Relaxed structures from a DFT study of Ta on Si's site at the Si core of the basal 30° Shockley partial in SiC (P63mc)

They can include metastable forms and reference structures, such as a clean host or a free molecule. Learned potentials proposed many of the starting structures, and made any amorphous part.

The defect in the perfect supercell (C448Si447Ta, charge +1), relaxed in r2SCAN:
896
Lattice="18.6574 -20.1532 -1.5388 18.6574 20.1532 1.5388 0 0 12.3107" pbc="T T T"
Si 17.752 -17.611 0.026
C 17.764 -15.729 0.006
Si 15.984 -15.108 0.002
Si 21.329 -15.108 0.004
C 15.99 -13.224 0
C 21.324 -13.225 0.001
Si 14.212 -12.593 0
Si 19.547 -12.593 0.001
Si 24.879 -12.595 0
C 14.215 -10.701 0
C 19.546 -10.701 0
C 24.876 -10.701 0
Si 10.661 -10.078 0
Si 15.992 -10.076 0
Si 21.323 -10.076 0
Si 26.653 -10.078 0
C 10.662 -8.189 0
C 15.992 -8.189 0
C 21.323 -8.189 0
C 26.652 -8.189 0
Si 7.11 -7.56 0
Si 12.439 -7.558 0
Si 17.769 -7.557 0
Si 23.099 -7.557 0
Si 28.428 -7.559 0
C 7.111 -5.665 0
C 12.44 -5.663 0
C 17.769 -5.663 0
C 23.099 -5.663 0
C 28.428 -5.664 0
Si 5.337 -5.045 0
Si 10.665 -5.04 0
Si 15.993 -5.039 0
Si 21.322 -5.039 0
Si 26.65 -5.04 0
Si 31.978 -5.044 0
C 5.336 -3.153 0
C 10.665 -3.151 0
C 15.993 -3.151 0
C 21.322 -3.151 0
C 26.65 -3.151 0
C 31.979 -3.151 0
Si 3.565 -2.529 0
Si 8.89 -2.521 0
Si 14.217 -2.52 0
Si 19.545 -2.519 0
Si 24.873 -2.52 0
Si 30.198 -2.521 0
C 35.389 -0.671 0
C 3.562 -0.629 0
C 8.89 -0.626 0
C 14.217 -0.625 0
C 19.545 -0.625 0
C 24.873 -0.625 0
C 30.197 -0.626 0
Si 5.349 -0.001 0
Si 10.668 -0.001 0
Si 15.994 -0.001 0
Si 21.321 -0.001 0
Si 26.648 -0.001 0
Si 31.966 0 0
C 18.657 -18.265 1.544
Si 20.439 -17.629 1.544
C 15.1 -15.738 1.54
C 20.434 -15.739 1.539
Si 18.659 -15.107 1.544
C 13.325 -13.226 1.539
C 18.658 -13.224 1.54
C 23.989 -13.227 1.539
Si 16.879 -12.592 1.54
Si 22.214 -12.593 1.54
C 11.55 -10.701 1.539
C 16.881 -10.701 1.539
C 22.211 -10.701 1.539
Si 13.326 -10.076 1.539
Si 18.657 -10.075 1.539
Si 23.989 -10.076 1.539
C 7.997 -8.19 1.539
C 13.327 -8.189 1.539
C 18.658 -8.189 1.539
C 23.988 -8.189 1.539
C 29.317 -8.19 1.539
Si 9.775 -7.559 1.539
Si 15.104 -7.557 1.539
Si 20.434 -7.557 1.539
Si 25.764 -7.558 1.539
C 9.776 -5.664 1.539
C 15.105 -5.663 1.539
C 20.434 -5.663 1.539
C 25.763 -5.664 1.539
C 31.093 -5.665 1.539
Si 8.001 -5.042 1.539
Si 13.329 -5.039 1.539
Si 18.658 -5.039 1.539
Si 23.986 -5.039 1.539
Si 29.314 -5.041 1.539
C 8.001 -3.152 1.539
C 13.329 -3.151 1.539
C 18.658 -3.151 1.539
C 23.986 -3.151 1.539
C 29.314 -3.152 1.54
Si 6.228 -2.522 1.54
Si 11.554 -2.52 1.539
Si 16.881 -2.519 1.539
Si 22.209 -2.519 1.539
Si 27.536 -2.52 1.539
Si 32.857 -2.525 1.544
C 6.227 -0.626 1.54
C 11.553 -0.625 1.539
C 16.881 -0.625 1.539
C 22.209 -0.625 1.539
C 27.536 -0.626 1.539
Si 8.006 -0.001 1.539
Si 13.33 -0.001 1.539
Si 18.657 -0.001 1.539
Si 23.985 -0.001 1.539
Si 29.309 -0.001 1.54
C 2.673 1.888 1.542
C 8.001 1.887 1.539
C 13.329 1.887 1.539
C 18.657 1.888 1.539
C 23.986 1.888 1.539
C 29.315 1.887 1.539
C 34.642 1.888 1.542
Si 4.457 2.524 1.542
Si 9.779 2.519 1.539
Si 15.106 2.519 1.539
Si 20.434 2.519 1.539
Si 25.761 2.519 1.539
Si 31.088 2.521 1.54
C 4.446 4.415 1.54
C 9.775 4.413 1.539
C 15.105 4.413 1.539
C 20.434 4.414 1.539
C 25.764 4.413 1.539
C 31.093 4.414 1.539
Si 8 5.039 1.539
Si 13.328 5.037 1.539
Si 18.657 5.036 1.539
Si 23.986 5.037 1.539
Si 29.315 5.038 1.539
C 7.997 6.926 1.539
C 13.327 6.926 1.539
C 18.657 6.926 1.539
C 23.988 6.926 1.539
C 29.318 6.926 1.539
Si 11.551 7.556 1.539
Si 16.881 7.555 1.539
Si 22.211 7.556 1.539
Si 27.54 7.557 1.539
C 11.549 9.451 1.539
C 16.881 9.452 1.539
C 22.212 9.451 1.539
C 27.542 9.451 1.539
Si 13.326 10.073 1.539
Si 18.657 10.072 1.539
Si 23.989 10.073 1.539
C 13.325 11.963 1.539
C 18.657 11.964 1.539
C 23.99 11.962 1.539
Si 15.101 12.59 1.539
Si 20.434 12.591 1.539
C 15.1 14.487 1.539
C 20.434 14.494 1.539
Si 18.657 15.111 1.539
C 18.657 17.038 1.539
Si 16.837 17.593 1.539
Ta 18.656 20.091 1.539
Si 18.651 -20.149 1.59
C 32.842 -0.627 1.551
Si 2.721 0.004 1.561
Si 34.599 0.004 1.571
C 0.964 -0.671 1.663
Si 17.763 -17.627 3.085
C 17.767 -15.737 3.079
Si 15.989 -15.111 3.079
Si 21.326 -15.113 3.079
C 15.991 -13.226 3.078
C 21.323 -13.227 3.078
Si 14.213 -12.594 3.078
Si 19.547 -12.592 3.079
Si 24.879 -12.595 3.078
C 14.215 -10.701 3.078
C 19.546 -10.7 3.078
C 24.877 -10.701 3.078
Si 10.661 -10.078 3.078
Si 15.992 -10.076 3.078
Si 21.323 -10.076 3.078
Si 26.653 -10.078 3.078
C 10.662 -8.189 3.078
C 15.992 -8.189 3.078
C 21.323 -8.189 3.078
C 26.652 -8.19 3.078
Si 7.11 -7.56 3.078
Si 12.439 -7.558 3.078
Si 17.769 -7.557 3.078
Si 23.099 -7.557 3.078
Si 28.428 -7.559 3.078
C 7.111 -5.665 3.078
C 12.44 -5.664 3.078
C 17.77 -5.663 3.078
C 23.099 -5.663 3.078
C 28.428 -5.664 3.078
Si 5.337 -5.044 3.079
Si 10.665 -5.04 3.078
Si 15.993 -5.039 3.078
Si 21.322 -5.039 3.078
Si 26.65 -5.04 3.078
Si 31.978 -5.044 3.08
C 5.338 -3.154 3.079
C 10.665 -3.151 3.078
C 15.993 -3.151 3.078
C 21.322 -3.151 3.078
C 26.65 -3.151 3.078
C 31.977 -3.154 3.081
Si 3.568 -2.525 3.084
Si 8.891 -2.521 3.078
Si 14.218 -2.52 3.078
Si 19.545 -2.519 3.078
Si 24.873 -2.52 3.078
Si 30.198 -2.522 3.08
C 3.581 -0.627 3.093
C 8.89 -0.626 3.078
C 14.217 -0.625 3.078
C 19.545 -0.625 3.078
C 24.873 -0.625 3.078
C 30.194 -0.626 3.082
C 35.534 -0.629 3.08
Si 5.354 0 3.085
Si 10.668 -0.001 3.078
Si 15.994 -0.001 3.078
Si 21.321 -0.001 3.078
Si 26.647 -0.001 3.078
Si 31.962 0.001 3.088
C 5.338 1.888 3.08
C 10.665 1.887 3.078
C 15.993 1.888 3.078
C 21.322 1.888 3.078
C 26.65 1.887 3.078
C 31.977 1.888 3.08
Si 7.117 2.521 3.079
Si 12.442 2.519 3.078
Si 17.77 2.518 3.078
Si 23.098 2.519 3.078
Si 28.425 2.519 3.078
Si 33.748 2.525 3.085
C 7.111 4.414 3.078
C 12.44 4.413 3.078
C 17.769 4.413 3.078
C 23.099 4.413 3.078
C 28.428 4.414 3.078
Si 5.336 5.04 3.079
Si 10.664 5.037 3.078
Si 15.993 5.036 3.078
Si 21.322 5.037 3.078
Si 26.651 5.037 3.078
Si 31.978 5.04 3.079
C 10.662 6.926 3.078
C 15.992 6.926 3.078
C 21.323 6.926 3.078
C 26.653 6.926 3.078
Si 8.886 7.557 3.078
Si 14.216 7.556 3.078
Si 19.546 7.555 3.078
Si 24.876 7.556 3.078
Si 30.205 7.558 3.078
C 8.884 9.451 3.078
C 14.215 9.451 3.078
C 19.546 9.452 3.078
C 24.877 9.451 3.078
Si 10.661 10.074 3.078
Si 15.992 10.073 3.078
Si 21.323 10.073 3.078
Si 26.654 10.074 3.078
C 15.992 11.964 3.078
C 21.323 11.964 3.078
Si 12.436 12.592 3.078
Si 17.768 12.591 3.077
Si 23.103 12.59 3.078
C 17.768 14.493 3.077
C 23.105 14.486 3.078
Si 15.984 15.1 3.082
Si 21.331 15.101 3.08
C 15.981 16.991 3.087
C 21.336 16.992 3.081
Si 19.567 17.593 3.112
Si 18.653 -20.151 4.617
C 18.656 -18.264 4.617
Si 20.436 -17.631 4.617
C 15.101 -15.739 4.617
C 20.434 -15.74 4.617
Si 18.658 -15.111 4.617
C 13.326 -13.226 4.617
C 18.658 -13.226 4.617
C 23.989 -13.227 4.617
Si 16.88 -12.593 4.617
Si 22.213 -12.594 4.617
C 11.55 -10.701 4.617
C 16.881 -10.701 4.617
C 22.211 -10.701 4.617
Si 13.326 -10.076 4.617
Si 18.657 -10.075 4.617
Si 23.988 -10.077 4.617
C 7.997 -8.19 4.617
C 13.328 -8.189 4.617
C 18.657 -8.188 4.617
C 23.987 -8.189 4.617
C 29.317 -8.19 4.617
Si 9.775 -7.559 4.617
Si 15.104 -7.557 4.617
Si 20.434 -7.557 4.617
Si 25.764 -7.558 4.617
C 9.776 -5.664 4.617
C 15.105 -5.663 4.617
C 20.434 -5.663 4.617
C 25.763 -5.664 4.617
C 31.092 -5.665 4.617
Si 8.001 -5.041 4.617
Si 13.329 -5.04 4.617
Si 18.658 -5.039 4.617
Si 23.986 -5.039 4.617
Si 29.314 -5.042 4.617
C 8.002 -3.152 4.617
C 13.329 -3.151 4.617
C 18.658 -3.151 4.617
C 23.986 -3.151 4.616
C 29.314 -3.152 4.618
Si 6.229 -2.522 4.618
Si 11.554 -2.52 4.617
Si 16.881 -2.519 4.617
Si 22.209 -2.52 4.617
Si 27.535 -2.521 4.617
Si 32.865 -2.523 4.618
C 0.893 -0.628 4.636
C 6.232 -0.626 4.621
C 11.554 -0.625 4.616
C 16.881 -0.625 4.617
C 22.209 -0.625 4.617
C 27.535 -0.626 4.618
C 32.866 -0.626 4.618
Si 2.675 0 4.623
Si 8.008 -0.001 4.619
Si 13.331 -0.001 4.617
Si 18.657 -0.001 4.617
Si 23.984 -0.001 4.617
Si 29.307 -0.001 4.619
Si 34.638 0 4.624
C 2.668 1.887 4.617
C 8.001 1.887 4.617
C 13.329 1.887 4.617
C 18.657 1.888 4.617
C 23.986 1.888 4.617
C 29.314 1.888 4.617
C 34.646 1.888 4.617
Si 4.449 2.521 4.618
Si 9.779 2.519 4.617
Si 15.106 2.519 4.617
Si 20.434 2.519 4.617
Si 25.761 2.519 4.617
Si 31.087 2.521 4.619
C 4.444 4.413 4.617
C 9.775 4.413 4.617
C 15.105 4.413 4.617
C 20.434 4.413 4.617
C 25.763 4.414 4.617
C 31.092 4.414 4.617
Si 8 5.038 4.617
Si 13.329 5.037 4.617
Si 18.657 5.036 4.617
Si 23.986 5.037 4.617
Si 29.314 5.039 4.617
C 7.997 6.926 4.617
C 13.327 6.926 4.617
C 18.657 6.926 4.617
C 23.988 6.926 4.617
C 29.317 6.926 4.617
Si 11.551 7.556 4.617
Si 16.881 7.555 4.617
Si 22.211 7.556 4.617
Si 27.54 7.557 4.617
C 11.549 9.451 4.617
C 16.88 9.451 4.617
C 22.211 9.452 4.617
C 27.542 9.451 4.617
Si 13.326 10.073 4.617
Si 18.657 10.072 4.617
Si 23.989 10.073 4.617
C 13.325 11.962 4.617
C 18.657 11.964 4.616
C 23.989 11.963 4.617
Si 15.101 12.589 4.618
Si 20.435 12.59 4.618
C 15.1 14.485 4.619
C 20.435 14.487 4.617
Si 18.656 15.1 4.622
C 18.653 16.991 4.627
Si 16.875 17.624 4.621
Si 17.763 -17.627 6.149
C 17.767 -15.737 6.154
Si 15.989 -15.111 6.154
Si 21.326 -15.113 6.154
C 15.991 -13.226 6.155
C 21.323 -13.227 6.155
Si 14.213 -12.594 6.155
Si 19.547 -12.592 6.155
Si 24.879 -12.595 6.155
C 14.215 -10.701 6.156
C 19.546 -10.7 6.155
C 24.876 -10.702 6.155
Si 10.661 -10.078 6.155
Si 15.992 -10.076 6.155
Si 21.323 -10.076 6.155
Si 26.653 -10.078 6.155
C 10.662 -8.189 6.156
C 15.992 -8.189 6.155
C 21.323 -8.189 6.155
C 26.652 -8.19 6.155
Si 7.11 -7.56 6.156
Si 12.44 -7.558 6.155
Si 17.769 -7.557 6.155
Si 23.099 -7.557 6.155
Si 28.428 -7.56 6.156
C 7.11 -5.664 6.156
C 12.44 -5.664 6.156
C 17.77 -5.663 6.155
C 23.099 -5.663 6.155
C 28.427 -5.665 6.156
Si 5.335 -5.042 6.155
Si 10.665 -5.04 6.156
Si 15.993 -5.039 6.156
Si 21.322 -5.039 6.155
Si 26.65 -5.041 6.155
Si 31.979 -5.043 6.156
C 5.335 -3.152 6.155
C 10.666 -3.152 6.156
C 15.993 -3.151 6.156
C 21.322 -3.151 6.155
C 26.649 -3.152 6.156
C 31.979 -3.153 6.156
Si 3.561 -2.522 6.155
Si 8.892 -2.521 6.156
Si 14.218 -2.52 6.156
Si 19.545 -2.519 6.155
Si 24.872 -2.52 6.155
Si 30.2 -2.521 6.156
C 3.562 -0.627 6.156
C 8.894 -0.626 6.156
C 14.217 -0.625 6.156
C 19.545 -0.625 6.155
C 24.872 -0.625 6.155
C 30.201 -0.626 6.155
C 35.535 -0.626 6.155
Si 5.342 -0.001 6.155
Si 10.669 -0.001 6.156
Si 15.994 -0.001 6.156
Si 21.321 -0.001 6.155
Si 26.646 -0.001 6.155
Si 31.974 -0.001 6.155
C 5.335 1.887 6.155
C 10.665 1.887 6.156
C 15.993 1.888 6.155
C 21.322 1.888 6.155
C 26.649 1.888 6.155
C 31.979 1.888 6.155
Si 7.114 2.52 6.155
Si 12.443 2.519 6.156
Si 17.77 2.518 6.155
Si 23.097 2.519 6.155
Si 28.424 2.52 6.155
Si 33.753 2.522 6.155
C 7.11 4.413 6.155
C 12.44 4.413 6.156
C 17.769 4.413 6.155
C 23.099 4.413 6.155
C 28.428 4.414 6.156
Si 5.335 5.039 6.155
Si 10.664 5.037 6.156
Si 15.993 5.036 6.155
Si 21.322 5.037 6.155
Si 26.65 5.038 6.155
Si 31.98 5.04 6.156
C 10.662 6.926 6.156
C 15.992 6.925 6.155
C 21.323 6.926 6.155
C 26.652 6.926 6.155
Si 8.886 7.557 6.155
Si 14.216 7.555 6.156
Si 19.546 7.555 6.155
Si 24.875 7.556 6.155
Si 30.205 7.558 6.156
C 8.884 9.451 6.155
C 14.215 9.45 6.156
C 19.546 9.451 6.155
C 24.877 9.451 6.156
Si 10.661 10.074 6.156
Si 15.991 10.071 6.156
Si 21.323 10.072 6.156
Si 26.654 10.075 6.156
C 15.991 11.961 6.156
C 21.324 11.963 6.156
Si 12.435 12.592 6.156
Si 17.767 12.588 6.157
Si 23.102 12.592 6.156
C 17.766 14.485 6.157
C 23.101 14.489 6.156
Si 15.988 15.107 6.157
Si 21.326 15.109 6.157
C 15.988 16.999 6.157
C 21.325 17.002 6.156
Si 19.549 17.627 6.163
Si 18.651 -20.149 7.644
C 18.657 -18.265 7.69
Si 20.439 -17.629 7.689
C 15.1 -15.738 7.693
C 20.434 -15.739 7.695
Si 18.658 -15.107 7.689
C 13.325 -13.226 7.694
C 18.658 -13.224 7.693
C 23.989 -13.227 7.694
Si 16.879 -12.592 7.694
Si 22.214 -12.593 7.693
C 11.55 -10.701 7.694
C 16.881 -10.701 7.694
C 22.211 -10.701 7.694
Si 13.326 -10.076 7.694
Si 18.657 -10.075 7.694
Si 23.988 -10.077 7.694
C 7.997 -8.19 7.694
C 13.328 -8.189 7.694
C 18.658 -8.189 7.694
C 23.987 -8.189 7.694
C 29.317 -8.19 7.694
Si 9.775 -7.559 7.694
Si 15.104 -7.557 7.694
Si 20.434 -7.557 7.694
Si 25.764 -7.558 7.694
C 9.776 -5.664 7.694
C 15.105 -5.663 7.694
C 20.434 -5.663 7.694
C 25.763 -5.664 7.694
C 31.092 -5.665 7.694
Si 8.001 -5.041 7.694
Si 13.329 -5.04 7.694
Si 18.658 -5.039 7.694
Si 23.986 -5.039 7.694
Si 29.314 -5.042 7.694
C 8.002 -3.152 7.694
C 13.329 -3.151 7.694
C 18.658 -3.151 7.694
C 23.986 -3.151 7.694
C 29.314 -3.152 7.693
Si 6.229 -2.522 7.693
Si 11.554 -2.52 7.694
Si 16.881 -2.519 7.694
Si 22.209 -2.52 7.694
Si 27.535 -2.521 7.694
Si 32.865 -2.523 7.693
C 0.893 -0.628 7.675
C 6.232 -0.626 7.69
C 11.554 -0.625 7.695
C 16.881 -0.625 7.694
C 22.209 -0.625 7.694
C 27.535 -0.626 7.693
C 32.866 -0.626 7.693
Si 2.675 0 7.688
Si 8.008 -0.001 7.692
Si 13.331 -0.001 7.695
Si 18.657 -0.001 7.694
Si 23.984 -0.001 7.694
Si 29.307 -0.001 7.692
Si 34.638 0 7.687
C 2.668 1.887 7.694
C 8.001 1.887 7.694
C 13.329 1.887 7.694
C 18.657 1.888 7.694
C 23.986 1.888 7.694
C 29.314 1.888 7.694
C 34.646 1.888 7.694
Si 4.449 2.521 7.693
Si 9.779 2.519 7.694
Si 15.106 2.518 7.694
Si 20.434 2.518 7.694
Si 25.761 2.519 7.694
Si 31.087 2.521 7.692
C 4.444 4.413 7.694
C 9.775 4.413 7.694
C 15.105 4.413 7.694
C 20.434 4.414 7.694
C 25.763 4.413 7.694
C 31.092 4.414 7.694
Si 8 5.038 7.694
Si 13.329 5.037 7.694
Si 18.658 5.036 7.694
Si 23.986 5.037 7.694
Si 29.314 5.039 7.694
C 7.997 6.926 7.694
C 13.327 6.925 7.694
C 18.657 6.926 7.694
C 23.988 6.926 7.694
C 29.318 6.926 7.694
Si 11.551 7.556 7.694
Si 16.881 7.555 7.694
Si 22.211 7.556 7.694
Si 27.54 7.557 7.694
C 11.549 9.451 7.694
C 16.881 9.45 7.694
C 22.212 9.451 7.694
C 27.542 9.451 7.694
Si 13.326 10.073 7.694
Si 18.657 10.072 7.694
Si 23.989 10.074 7.694
C 13.325 11.962 7.694
C 18.657 11.962 7.694
C 23.989 11.964 7.694
Si 15.101 12.59 7.694
Si 20.435 12.591 7.694
C 15.1 14.487 7.694
C 20.434 14.489 7.694
Si 18.657 15.106 7.694
C 18.655 16.998 7.694
Si 16.877 17.629 7.694
Si 17.752 -17.611 9.207
C 17.764 -15.729 9.227
Si 15.984 -15.108 9.231
Si 21.329 -15.108 9.229
C 15.99 -13.224 9.233
C 21.324 -13.225 9.232
Si 14.212 -12.593 9.233
Si 19.547 -12.593 9.233
Si 24.879 -12.595 9.233
C 14.215 -10.701 9.233
C 19.546 -10.701 9.233
C 24.876 -10.701 9.233
Si 10.661 -10.078 9.233
Si 15.992 -10.076 9.233
Si 21.323 -10.076 9.233
Si 26.653 -10.078 9.233
C 10.662 -8.189 9.233
C 15.993 -8.189 9.233
C 21.322 -8.189 9.233
C 26.652 -8.19 9.233
Si 7.11 -7.56 9.233
Si 12.44 -7.558 9.233
Si 17.769 -7.557 9.233
Si 23.099 -7.557 9.233
Si 28.428 -7.559 9.233
C 7.111 -5.665 9.233
C 12.44 -5.664 9.233
C 17.77 -5.663 9.233
C 23.099 -5.663 9.233
C 28.428 -5.664 9.233
Si 5.337 -5.044 9.232
Si 10.665 -5.04 9.233
Si 15.993 -5.039 9.233
Si 21.322 -5.039 9.233
Si 26.65 -5.04 9.233
Si 31.978 -5.044 9.232
C 5.338 -3.154 9.232
C 10.665 -3.151 9.233
C 15.993 -3.151 9.233
C 21.322 -3.151 9.233
C 26.65 -3.151 9.233
C 31.977 -3.154 9.23
Si 3.568 -2.525 9.227
Si 8.891 -2.521 9.233
Si 14.218 -2.52 9.233
Si 19.545 -2.519 9.233
Si 24.873 -2.52 9.233
Si 30.198 -2.522 9.231
C 3.581 -0.627 9.218
C 8.89 -0.626 9.233
C 14.217 -0.625 9.233
C 19.545 -0.625 9.233
C 24.873 -0.625 9.233
C 30.194 -0.626 9.229
C 35.534 -0.629 9.231
Si 5.354 0 9.226
Si 10.668 -0.001 9.233
Si 15.994 -0.001 9.233
Si 21.321 -0.001 9.233
Si 26.647 -0.001 9.233
Si 31.962 0.001 9.223
C 5.338 1.888 9.231
C 10.665 1.887 9.233
C 15.993 1.888 9.233
C 21.322 1.888 9.233
C 26.65 1.887 9.233
C 31.977 1.888 9.231
Si 7.117 2.521 9.232
Si 12.442 2.519 9.233
Si 17.77 2.518 9.233
Si 23.098 2.519 9.233
Si 28.425 2.519 9.233
Si 33.748 2.525 9.226
C 7.111 4.414 9.233
C 12.44 4.413 9.233
C 17.769 4.413 9.233
C 23.099 4.413 9.233
C 28.428 4.414 9.233
Si 5.336 5.04 9.232
Si 10.664 5.037 9.233
Si 15.993 5.036 9.233
Si 21.322 5.037 9.233
Si 26.651 5.037 9.233
Si 31.978 5.04 9.232
C 10.662 6.926 9.233
C 15.992 6.925 9.233
C 21.323 6.926 9.233
C 26.653 6.926 9.233
Si 8.886 7.557 9.233
Si 14.215 7.555 9.233
Si 19.546 7.555 9.233
Si 24.876 7.556 9.233
Si 30.205 7.558 9.233
C 8.884 9.451 9.233
C 14.215 9.45 9.233
C 19.546 9.451 9.233
C 24.877 9.451 9.233
Si 10.661 10.074 9.233
Si 15.991 10.071 9.233
Si 21.323 10.072 9.233
Si 26.654 10.074 9.233
C 15.991 11.961 9.233
C 21.324 11.963 9.233
Si 12.435 12.592 9.233
Si 17.767 12.588 9.232
Si 23.102 12.592 9.233
C 17.766 14.485 9.231
C 23.101 14.489 9.233
Si 15.988 15.107 9.232
Si 21.326 15.109 9.232
C 15.988 16.999 9.232
C 21.325 17.002 9.232
Si 19.549 17.627 9.226
C 0.964 -0.671 10.648
Si 34.599 0.004 10.739
C 18.657 -18.184 10.772
Si 20.467 -17.612 10.772
C 15.102 -15.739 10.772
C 20.442 -15.73 10.772
Si 18.657 -15.111 10.772
C 13.326 -13.227 10.772
C 18.657 -13.228 10.772
C 23.989 -13.227 10.772
Si 16.879 -12.593 10.772
Si 22.214 -12.593 10.772
C 11.55 -10.702 10.772
C 16.881 -10.701 10.772
C 22.211 -10.701 10.772
Si 13.326 -10.076 10.772
Si 18.657 -10.075 10.772
Si 23.989 -10.076 10.772
C 7.997 -8.19 10.772
C 13.327 -8.189 10.772
C 18.658 -8.189 10.772
C 23.987 -8.189 10.772
C 29.317 -8.19 10.772
Si 9.775 -7.559 10.772
Si 15.104 -7.557 10.772
Si 20.434 -7.557 10.772
Si 25.764 -7.558 10.772
C 9.776 -5.664 10.772
C 15.105 -5.663 10.772
C 20.434 -5.663 10.772
C 25.763 -5.664 10.772
C 31.093 -5.665 10.772
Si 8.001 -5.042 10.772
Si 13.329 -5.039 10.772
Si 18.658 -5.039 10.772
Si 23.986 -5.039 10.772
Si 29.314 -5.041 10.772
C 8.001 -3.152 10.772
C 13.329 -3.151 10.772
C 18.658 -3.151 10.772
C 23.986 -3.151 10.772
C 29.314 -3.152 10.772
Si 6.228 -2.522 10.771
Si 11.554 -2.52 10.772
Si 16.881 -2.519 10.772
Si 22.209 -2.52 10.772
Si 27.536 -2.52 10.772
Si 32.857 -2.525 10.767
C 6.227 -0.626 10.771
C 11.553 -0.625 10.772
C 16.881 -0.625 10.772
C 22.209 -0.625 10.772
C 27.536 -0.626 10.772
C 32.842 -0.627 10.76
Si 2.721 0.004 10.75
Si 8.006 -0.001 10.772
Si 13.33 -0.001 10.772
Si 18.657 -0.001 10.772
Si 23.985 -0.001 10.772
Si 29.309 -0.001 10.771
C 2.673 1.888 10.769
C 8.001 1.887 10.772
C 13.329 1.887 10.772
C 18.657 1.888 10.772
C 23.986 1.888 10.772
C 29.315 1.887 10.772
C 34.642 1.888 10.769
Si 4.457 2.524 10.769
Si 9.779 2.519 10.772
Si 15.106 2.518 10.772
Si 20.434 2.519 10.772
Si 25.761 2.519 10.772
Si 31.088 2.521 10.771
C 4.446 4.415 10.771
C 9.775 4.413 10.772
C 15.105 4.413 10.772
C 20.434 4.413 10.772
C 25.764 4.413 10.772
C 31.093 4.414 10.772
Si 8 5.039 10.772
Si 13.328 5.037 10.772
Si 18.657 5.036 10.772
Si 23.986 5.037 10.772
Si 29.315 5.038 10.772
C 7.997 6.926 10.772
C 13.327 6.926 10.772
C 18.657 6.926 10.772
C 23.988 6.926 10.772
C 29.318 6.926 10.772
Si 11.551 7.556 10.772
Si 16.881 7.555 10.772
Si 22.211 7.556 10.772
Si 27.54 7.557 10.772
C 11.549 9.451 10.772
C 16.88 9.451 10.772
C 22.211 9.452 10.772
C 27.542 9.451 10.772
Si 13.326 10.073 10.772
Si 18.657 10.072 10.772
Si 23.989 10.073 10.772
C 13.325 11.962 10.772
C 18.657 11.964 10.772
C 23.989 11.963 10.771
Si 15.101 12.589 10.771
Si 20.435 12.59 10.771
C 15.1 14.485 10.769
C 20.435 14.487 10.771
Si 18.656 15.1 10.766
C 18.653 16.991 10.762
Si 16.875 17.624 10.767
C 5.336 1.887 12.311
C 10.665 1.887 12.311
C 15.993 1.888 12.311
C 21.322 1.888 12.311
C 26.65 1.887 12.311
C 31.979 1.887 12.311
Si 7.117 2.52 12.311
Si 12.442 2.519 12.311
Si 17.77 2.518 12.311
Si 23.098 2.519 12.311
Si 28.425 2.519 12.311
Si 33.75 2.524 12.311
C 7.11 4.414 12.311
C 12.44 4.413 12.311
C 17.769 4.413 12.311
C 23.099 4.414 12.311
C 28.428 4.413 12.311
Si 5.336 5.041 12.311
Si 10.664 5.037 12.311
Si 15.993 5.036 12.311
Si 21.322 5.037 12.311
Si 26.651 5.037 12.311
Si 31.979 5.04 12.311
C 10.662 6.926 12.311
C 15.992 6.926 12.311
C 21.323 6.926 12.311
C 26.653 6.926 12.311
Si 8.886 7.557 12.311
Si 14.216 7.556 12.311
Si 19.546 7.555 12.311
Si 24.876 7.556 12.311
Si 30.205 7.558 12.311
C 8.884 9.451 12.311
C 14.215 9.451 12.311
C 19.546 9.452 12.311
C 24.877 9.451 12.311
Si 10.661 10.074 12.311
Si 15.992 10.073 12.311
Si 21.323 10.073 12.311
Si 26.654 10.074 12.311
C 15.992 11.964 12.311
C 21.323 11.964 12.311
Si 12.436 12.592 12.311
Si 17.768 12.591 12.312
Si 23.103 12.59 12.311
C 17.768 14.493 12.312
C 23.105 14.486 12.311
Si 15.984 15.1 12.307
Si 21.331 15.101 12.308
C 15.981 16.991 12.302
C 21.336 16.992 12.308
Si 19.567 17.593 12.277
